Computed values

Formula & System & Functional & Remark & Mean ΔE$_{rxn}$ from zero up to this coverage [eV] & Incremental reaction energy, averaged from 4.1 per nm² up to this coverage [eV] \\
\hline
restructured amorphous SiO$_2$ surface bearing OH groups following uptake of 5.5 HF per nm² & reaction HF(g) → HF(surface, split or whole), 1.45 nm^2 surface supercell & HSE06//r²SCAN+rVV10 & not checked against measurements; a rebuilt layer, which a real surface needn't reach; one patch of a glass that a learned potential made & -0.74 & -0.43 \\